{"formula": "ordered MoPtSe₂.₅Te₁.₅", "sg": "Pm", "xc": "rev-vdW-DF2", "⟨dNN⟩ (Mo site, 8-fold coordination) [Å]": 2.729}